DFT results

HgZn2S2Se [R3m], (11-20) surface plane, 7.9 Å slab
functional: r2SCAN+D3(BJ)
γ_surf: 0.38 J/m²

zirconium boride (Zr3B4) [Immm], neutral C interstitial defect, B-rich limit, 35-atom supercell
functional: HSE
remark: doubtful: it includes the strain energy of another functional's geometry
formation enthalpy: -0.35 eV

yttrium scandium antimonide (Y5Sc3Sb8) [R-3m], neutral antisite Sc on the Y sublattice (site 1 of 3), pure-element reservoirs, 32-atom supercell
functional: SCAN+rVV10
remark: doubtful: it includes the strain energy of another functional's geometry
formation enthalpy: 0.50 eV

ruthenium iridium oxide (RuIr3O8) [R-3], neutral Ir-site vacancy, 24-site supercell
functional: GGA-PBEsol
density of states N(E) averaged over approximately E_F ± 0.4 eV: 0.550 states/eV per atom

MnFe2Al intermetallic [Fm-3m], Zn substitutional on Mn, 1 of 8 replaced
functional: r²SCAN
remark: not the ground state; doubtful: two programs disagree under PBEsol
ΔE_sub: -0.16 eV

titanium aluminum carbide (Ti2AlC) [R-3m], neutral N interstitial defect, pure-element reservoirs, 28-atom supercell
functional: PET-OMAD-S (machine-learned potential)
formation enthalpy: -1.67 eV

HfSSe, neutral Hf vacancy (next to 2 S and 4 Se) in a sheet, 36-atom cell
functional: HISS+SOC
ionization potential: 6.92 eV

WPt2 [Immm], Ca substituting for Pt, 5.56% Ca
functional: HSE
density of states N(E) averaged over approximately E_F ± 0.4 eV: 0.451 states/eV per atom